## (010) Rb4Te3S3 surface [P1]
r2SCAN+rVV10 results
surface energy σ: 0.3 J m-2

## γ-Ni2SiO4
r2SCAN+U+rVV10 results
computed bandgap: 3.7 eV

## Cu2LiNaO4 [P2/m]
r2SCAN+U results
shear modulus μ: 43 GPa
Young's modulus E: 109 GPa

## Zr2MgN3 [Immm], start: r²SCAN
G0W0@r2SCAN results
G0W0 quasiparticle weight at the Fermi level (r2SCAN starting point): 0.71
G0W0 band narrowing at the Fermi level (r2SCAN starting point): -3 %
r2SCAN+G0W0 occupied QP bandwidth: 7.71 eV

## (11-20) Zn15CdCu20Mg4 surface [R-3m]
r2SCAN meta-GGA results
surface energy σ: 1.2 J m-2

## Li2C6H2O4·2H2O [C2/m]
r2SCAN meta-GGA results
density ρ: 1.74 g/cm³
ΔE vs. competing phases: 170 meV atom⁻¹
cohesive energy E_c: 4.90 eV atom⁻¹

## Al5Cd3Ac2 [P-4m2], spin-orbit: if heavy
the Boltzmann equation for a metal (r2SCAN, scaled by Ziman's formula, with PBEsol's spin-orbit correction) results
phonon-limited resistivity at 77 K from the Ziman formula (r2SCAN, including any spin-orbit correction): 3.84 μΩ·cm

## Ru8Zn3Te19 [Pmn2_1]
HSE06 hybrid DFT results
computed bandgap: 1.1 eV